Calculated properties

[rev-vdW-DF2] AlCl on Rh(211) (remark: this method missed its lab check on binding energies): harmonic ΔG_ads at 200 °C, 10 Pa = -2.86 eV, harmonic ΔG_ads at 300 °C, 10 Pa = -2.63 eV, harmonic ΔG_ads at 400 °C, 10 Pa = -2.39 eV